Calculated properties

Formula	Case	Method	Remark	Diffuse scattering fraction 1 - p (0 for specular scattering)	Direction-averaged (ρ − ρ_bulk)·d per surface of a thick film [μΩ cm nm]	Δρ·d per surface, thick-film limit, I ∥ [010] [μΩ cm nm]	Δρ·d per surface, thick-film limit, I ∥ [100] [μΩ cm nm]	Drift-momentum loss fraction 1 − p on electron scattering, as calculated before relaxation (specular = 0)	Resistivity size-effect coefficient per surface, Δρ × t, thick-film limit, diffuse limit (p = 0) [μΩ cm nm]
ideal flat Si-terminated PdSi(001) surface in the MnP-type phase, free of adsorbates	cut with its top layer 0.73 Å above the next (Pd) layer, primitive surface cell	LAK + Boltzmann transport	the same calculation in r2SCAN missed its lab check on pure metals	0.205	4.08	7.01	1.16	0.206	19.91